Calculations on α-RuBr$_{3}$ (bands: r2scan, kelvin: 600) with r²SCAN+DMFT on the frontier bands at 600 K, paramagnetic yield a paramagnetic-state persistent on-site moment (one Cartesian component) from dynamical mean-field theory on the frontier bands of 1 μB.